We ran PBE0-D3(BJ)/SMD//B3LYP-D4 on Si–O bond cleavage in Si(OH)F₂-OSiH₃ (a cluster model of SiO₂) by F⁻ in aqueous solution (associative pathway, 6 additional explicit waters, etchant concentration 1 mol/L) (remark: this method missed its lab check; the change with temperature is unreliable) and found that its per-bond log10 TST rate (rate in s⁻¹) for 1 M etchant at T = 80 °C is 5.1.

When Si–O bond cleavage in SiH(OH)₂–OSiH₃ (hydrogen silsesquioxane cluster model) by HF with H₃O⁺ in aqueous solution (3 extra explicit H2O, [preassociated etchant] = 1 M, associative mechanism) is calculated with PBE0-D3(BJ)/SMD//B3LYP-D4 (remark: this method missed its lab check; the change with temperature is unreliable), the log10 of the Eyring rate constant per bond (s⁻¹) at 80 °C and 1 M preassociated etchant is 2.1.

We ran PBE0-D3(BJ)/SMD//B3LYP-D4 on the aqueous cleavage of the Si-O bond of C8H24O4Si4 (SMILES C[Si]1(C)O[Si](C)(C)O[Si:1](C)(C)[O:2][Si](C)(C)O1, between its mapped atoms) by OH⁻ (associative pathway, 3 additional explicit waters, etchant concentration 1 mol/L) (remark: this method missed its lab check; the change with temperature is unreliable) and found that its per-bond log10 TST rate (rate in s⁻¹) for 1 M etchant at T = 80 °C is -2.9.

We ran r2SCAN-D4/SMD//B3LYP-D4 on HF-assisted hydrolysis of the Si-F bond of SiH₂(SiH₃)-F (cluster model of halogen-etched Si) in water (associative pathway, 3 additional explicit waters, etchant concentration 1 mol/L) (remark: this method missed its lab check; the change with temperature is unreliable) and found that its per-bond log10 TST rate (rate in s⁻¹) for 1 M etchant at T = 80 °C is 3.3.

When the aqueous cleavage of the Si-H bond of SiH2(SiH3)-H (a cluster model of silicon) by water (3 further explicit waters, in pure water, direct path with no adduct) is calculated with DLPNO-CCSD(T)/CBS//B3LYP-D4 plus ωB97M-V/SMD solvation (remark: this method missed its lab check; the change with temperature is unreliable), the base-10 logarithm of the per-bond Eyring rate (s⁻¹) in neat water at 80 °C is -10.1 and the base-10 logarithm of the per-bond Eyring rate (s⁻¹) in neat water at 160 °C is -7.4.

We ran r2SCAN-D4/SMD//B3LYP-D4 on Si nitride Si-N bond cleavage by HF + H₃O⁺ (Si(NH₂)F₂-N(SiH₃)₂ cluster, water as solvent) (3 extra explicit H2O, [preassociated etchant] = 1 M, associative mechanism) (remark: this method missed its lab check; the change with temperature is unreliable; probably overstates the barrier, as another protonated group would leave first; ωB97M-V's Si-N barriers are far below those from measured etch rates) and found that its log10 of the Eyring rate constant per bond (s⁻¹) at 80 °C and 1 M preassociated etchant is 8.3.

We ran PBE0-D3(BJ)/SMD//B3LYP-D4 on the aqueous oxidation of the Ge-H bond of GeH2(GeH3)-H (a cluster model of germanium) by HO2⁻ (3 further explicit waters, etchant at 1 mol/L, one-step oxidation) (remark: this method missed its lab check; the change with temperature is unreliable; B3LYP-D4 and ωB97M-V disagree, so the saddle may be misplaced; ωB97M-V's barriers for Ge and SiGe are far above those from measured etch rates) and found that its per-bond log10 TST rate (rate in s⁻¹) for 1 M etchant at T = 80 °C is -5.2.

When the aqueous cleavage of the Hf-O bond of Hf(OH)3-OHf(OH)3 (a cluster model of HfO2) by HF2⁻ (no further explicit waters, etchant at 1 mol/L, a path on which the metal first binds the new group) is calculated with LC-ωPBE-D3(BJ)/SMD//B3LYP-D4 (remark: this method missed its lab check; the change with temperature is unreliable; the metal has fewer neighbors than in many solids, so may react far more easily than its film; the metal may hold too few waters; with so few waters the separated reactants lie too high, so the etchant seems too reactive; ωB97M-V's barriers on metals are below measured ones; forms with a further bridge, which can be much lower, were left out), the per-bond log10 TST rate (rate in s⁻¹) for 1 M etchant at T = 80 °C is 3.8.

When the attack by the O atom of aqueous NH₂OH on SiO₂ (modeled by the Si(OSiH₃)₂(OH)-OSiH₃ cluster) with rupture of the Si–O bond (associative pathway, 3 additional explicit waters, etchant concentration 1 mol/L) is calculated with ωB97M-V/C-PCM//B3LYP-D4 (remark: this method missed its lab check; the change with temperature is unreliable), the per-bond log10 TST rate (rate in s⁻¹) for 1 M etchant at T = 80 °C is -2.8.

We ran r2SCAN-D4/SMD//B3LYP-D4 on the aqueous cleavage of the Si-C bond of SiF3-CH3 (a cluster model of a low-k organosilicate) by HF2⁻ (1 further explicit water, etchant at 1 mol/L, associative path) (remark: this method missed its lab check; the change with temperature is unreliable; B3LYP-D4 and ωB97M-V disagree, so the saddle may be misplaced; with so few waters the separated reactants lie too high, so the etchant seems too reactive) and found that its per-bond log10 TST rate (rate in s⁻¹) for 1 M etchant at T = 80 °C is -4.6.

We ran ωB97M-V/C-PCM//B3LYP-D4 on the aqueous cleavage of the B-N bond of B(OH)2-NHBH2 (a cluster model of boron nitride) by acid hydrolysis with H3O⁺ (3 further explicit waters, etchant at 1 mol/L, associative path) (remark: this method missed its lab check; the change with temperature is unreliable; probably too high, as the hydronium must stay beside the bond) and found that its per-bond log10 TST rate (rate in s⁻¹) for 1 M etchant at T = 80 °C is -5.1 and its per-bond log10 TST rate (rate in s⁻¹) for 1 M etchant at T = 160 °C is -3.6.

We ran PBE0-D3(BJ)/SMD//B3LYP-D4 on the nucleophilic cleavage by F⁻ of the Si–N bond in the Si(NH₂)₃-NHSiF₃ cluster model of Si3N4 in aqueous media (associative pathway, 3 additional explicit waters, etchant concentration 1 mol/L) (remark: this method missed its lab check; the change with temperature is unreliable; ωB97M-V's Si-N barriers are far below those from measured etch rates) and found that its per-bond log10 TST rate (rate in s⁻¹) for 1 M etchant at T = 80 °C is -0.1.

When the cleavage of the Si–N bond of the silicon nitride cluster model Si(OH)₃-NH₂ by H₃PO₄ in aqueous solution (associative pathway, 4 additional explicit waters, etchant concentration 1 mol/L) is calculated with ωB97M-V/C-PCM//B3LYP-D4 (remark: this method missed its lab check; the change with temperature is unreliable; ωB97M-V's Si-N barriers are far below those from measured etch rates), the per-bond log10 TST rate (rate in s⁻¹) for 1 M etchant at T = 80 °C is 10.9 and the per-bond log10 TST rate (rate in s⁻¹) for 1 M etchant at T = 160 °C is 9.3.

When the aqueous cleavage of the Si-Cl bond of SiH(SiH3)2-Cl (a cluster model of silicon after a halogen's etch) by water (helped by HF) (3 further explicit waters, etchant at 1 mol/L, associative path) is calculated with LC-ωPBE-D3(BJ)/SMD//B3LYP-D4 (remark: this method missed its lab check; the change with temperature is unreliable; rough, as its top isn't a saddle), the per-bond log10 TST rate (rate in s⁻¹) for 1 M etchant at T = 80 °C is 6.0.

When the aqueous cleavage of the Si-C bond of Si(OH)F2-CH3 (a cluster model of a low-k organosilicate) by F⁻ (3 further explicit waters, etchant at 1 mol/L, associative path) is calculated with LC-ωPBE-D3(BJ)/SMD//B3LYP-D4 (remark: this method missed its lab check; the change with temperature is unreliable), the per-bond log10 TST rate (rate in s⁻¹) for 1 M etchant at T = 80 °C is -12.5.

We ran ωB97M-V/C-PCM//B3LYP-D4 on F⁻ attack on Si(OH)₃-CH₂SiH₃ (a cluster representing SiC or SiCO) with Si–C cleavage in water (associative pathway, 3 additional explicit waters, etchant concentration 1 mol/L) (remark: this method missed its lab check; the change with temperature is unreliable) and found that its per-bond log10 TST rate (rate in s⁻¹) for 1 M etchant at T = 80 °C is -7.4.

We ran ωB97M-V/C-PCM//B3LYP-D4 on the oxidative attack of H₂O₂ on the Ge–Si bond of the GeH₃–SiH₃ cluster model of SiGe in water (stepwise oxidation mechanism, 3 additional explicit waters, etchant concentration 1 mol/L) (remark: this method missed its lab check; the change with temperature is unreliable; ωB97M-V's barriers for Ge and SiGe are far above those from measured etch rates) and found that its per-bond log10 TST rate (rate in s⁻¹) for 1 M etchant at T = 80 °C is -9.6.

When the wet-etch step in which HF and H₃O⁺ in water jointly break the Si-O bond of the SiO₂ cluster model Si(OSiH₃)(OH)₂-OSiH₃ (3 extra explicit H2O, [preassociated etchant] = 1 M, associative mechanism) is calculated with PBE0-D3(BJ)/SMD//B3LYP-D4 (remark: this method missed its lab check; the change with temperature is unreliable), the log10 of the Eyring rate constant per bond (s⁻¹) at 80 °C and 1 M preassociated etchant is 0.3.

When the aqueous cleavage of the Si-O bond of Si(CH3)(OH)2-OSiH3 (a cluster model of a low-k organosilicate) by NH2OH (by its O) (associative pathway, 3 additional explicit waters, etchant concentration 1 mol/L) is calculated with LC-ωPBE-D3(BJ)/SMD//B3LYP-D4 (remark: this method missed its lab check; the change with temperature is unreliable), the per-bond log10 TST rate (rate in s⁻¹) for 1 M etchant at T = 80 °C is -3.6.

When the P-O acid hydrolysis step in PSG wet etching by aqueous H₃O⁺ (cluster model PO(OH)₂-OPO(OH)₂) (associative pathway, 3 additional explicit waters, etchant concentration 1 mol/L) is calculated with r2SCAN-D4/SMD//B3LYP-D4 (remark: this method missed its lab check; the change with temperature is unreliable; probably too high, as the hydronium must stay beside the bond), the per-bond log10 TST rate (rate in s⁻¹) for 1 M etchant at T = 80 °C is 0.0 and the per-bond log10 TST rate (rate in s⁻¹) for 1 M etchant at T = 160 °C is 1.3.

We ran DLPNO-CCSD(T)/CBS//B3LYP-D4 plus ωB97M-V/SMD solvation on hydrolytic Si–Cl scission in SiH₃-Cl by H₃O⁺ under acidic aqueous conditions (associative pathway, 3 additional explicit waters, etchant concentration 1 mol/L) (remark: this method missed its lab check; the change with temperature is unreliable; probably too high, as the hydronium must stay beside the bond) and found that its per-bond log10 TST rate (rate in s⁻¹) for 1 M etchant at T = 80 °C is 0.6 and its per-bond log10 TST rate (rate in s⁻¹) for 1 M etchant at T = 160 °C is 1.2.

When hydrolysis of the Ge–Si bond in the SiGe cluster model GeH(SiH₃)F-SiH₃ by H2O in aqueous solution (associative route in pure H₂O, 3 explicit waters in addition to the reactants) is calculated with PBE0-D3(BJ)/SMD//B3LYP-D4 (remark: this method missed its lab check; the change with temperature is unreliable; ωB97M-V's barriers for Ge and SiGe are far above those from measured etch rates), the base-10 logarithm of the per-bond Eyring rate (s⁻¹) in neat water at 80 °C is -11.3 and the base-10 logarithm of the per-bond Eyring rate (s⁻¹) in neat water at 160 °C is -8.2.

When the aqueous cleavage of the Ti-N bond of Ti(OOH)(OH)2-NHTi(OH)3 (a cluster model of titanium nitride in peroxide) by H3PO4 (with 3 extra explicit water molecules and 1 M etchant, route where the new group first attaches to the metal) is calculated with r2SCAN-D4/SMD//B3LYP-D4 (remark: this method missed its lab check; the change with temperature is unreliable; the metal has fewer neighbors than in many solids, so may react far more easily than its film; the metal may hold too few waters; ωB97M-V's barriers on metals are below measured ones; forms with a further bridge, which can be much lower, were left out), the per-bond log10 TST rate (rate in s⁻¹) for 1 M etchant at T = 80 °C is 6.4 and the per-bond log10 TST rate (rate in s⁻¹) for 1 M etchant at T = 160 °C is 6.1.

We ran r2SCAN-D4/SMD//B3LYP-D4 on the aqueous cleavage of the Hf-O bond of Hf(OH)3-OHf(OH)3 (a cluster model of HfO2) by acid hydrolysis with H3O⁺ (no further explicit waters, etchant at 1 mol/L, hydrolysis) (remark: this method missed its lab check; the change with temperature is unreliable; the metal has fewer neighbors than in many solids, so may react far more easily than its film; the metal may hold too few waters; with so few waters the separated reactants lie too high, so the etchant seems too reactive; ωB97M-V's barriers on metals are below measured ones; forms with a further bridge, which can be much lower, were left out) and found that its per-bond log10 TST rate (rate in s⁻¹) for 1 M etchant at T = 80 °C is 3.4 and its per-bond log10 TST rate (rate in s⁻¹) for 1 M etchant at T = 160 °C is 5.1.

We ran ωB97M-V/C-PCM//B3LYP-D4 on the oxidation of the Si–Si bond in the silicon cluster model SiH₂(OH)–SiH₂F by aqueous peracetic acid (stepwise oxidation mechanism, 3 additional explicit waters, etchant concentration 1 mol/L) (remark: this method missed its lab check; the change with temperature is unreliable) and found that its per-bond log10 TST rate (rate in s⁻¹) for 1 M etchant at T = 80 °C is 0.1.

We ran PBE0-D3(BJ)/SMD//B3LYP-D4 on H₂SO₄-induced splitting of Si(OH)₃-OSi(OH)₃ (SiO₂ model cluster) at its Si–O bond under aqueous conditions (3 extra explicit H2O, [preassociated etchant] = 1 M, associative mechanism) (remark: this method missed its lab check; the change with temperature is unreliable) and found that its log10 of the Eyring rate constant per bond (s⁻¹) at 80 °C and 1 M preassociated etchant is 2.0 and its log10 of the Eyring rate constant per bond (s⁻¹) at 160 °C and 1 M preassociated etchant is 1.9.

When Si-H bond cleavage in SiH(GeH₃)₂-H (a cluster model of SiGe) by F⁻ in aqueous solution (associative pathway, 3 additional explicit waters, etchant concentration 1 mol/L) is calculated with PBE0-D3(BJ)/SMD//B3LYP-D4 (remark: this method missed its lab check; the change with temperature is unreliable), the per-bond log10 TST rate (rate in s⁻¹) for 1 M etchant at T = 80 °C is -5.6.

We ran PBE0-D3(BJ)/SMD//B3LYP-D4 on hydrolysis of the Ge–Si bond in the SiGe cluster model GeH₃-SiH₃ by H2O in aqueous solution (microsolvated by 3 additional waters, in pure water, direct adduct-free channel) (remark: this method missed its lab check; the change with temperature is unreliable; ωB97M-V's barriers for Ge and SiGe are far above those from measured etch rates) and found that its base-10 logarithm of the per-bond Eyring rate (s⁻¹) in neat water at 80 °C is -16.9 and its base-10 logarithm of the per-bond Eyring rate (s⁻¹) in neat water at 160 °C is -12.6.

We ran ωB97M-V/C-PCM//B3LYP-D4 on the rupture of the Si–O bond of the HSQ model compound SiH₂(OSiH₃)–OSiH₃ by the OH⁻ anion in aqueous media (associative pathway, 3 additional explicit waters, etchant concentration 1 mol/L) (remark: this method missed its lab check; the change with temperature is unreliable) and found that its per-bond log10 TST rate (rate in s⁻¹) for 1 M etchant at T = 80 °C is 4.9.

When the breaking of the Si-Si bond in SiH₂-SiH₂ by HF₂⁻ in water (amorphous silicon modeled as the ring SiH₂(SiH₂)₄) (associative pathway, 3 additional explicit waters, etchant concentration 1 mol/L) is calculated with ωB97M-V/C-PCM//B3LYP-D4 (remark: this method missed its lab check; the change with temperature is unreliable; rough, as its top isn't a saddle), the per-bond log10 TST rate (rate in s⁻¹) for 1 M etchant at T = 80 °C is -0.3.

We ran r2SCAN-D4/SMD//B3LYP-D4 on the aqueous cleavage of the Ge-Si bond of GeH2(SiH3)-SiH3 (a cluster model of SiGe) by water (helped by HF) (3 further explicit waters, etchant at 1 mol/L, direct path with no adduct) (remark: this method missed its lab check; the change with temperature is unreliable; ωB97M-V's barriers for Ge and SiGe are far above those from measured etch rates) and found that its per-bond log10 TST rate (rate in s⁻¹) for 1 M etchant at T = 80 °C is -14.7.

We ran ωB97M-V/C-PCM//B3LYP-D4 on HO₂⁻-mediated Si–H bond oxidation of the Si model cluster SiH(SiH₃)₂–H in water (stepwise oxidation mechanism, 3 additional explicit waters, etchant concentration 1 mol/L) (remark: this method missed its lab check; the change with temperature is unreliable; probably too high, as this functional overestimates saddles with a long O-O bond) and found that its per-bond log10 TST rate (rate in s⁻¹) for 1 M etchant at T = 80 °C is -0.1.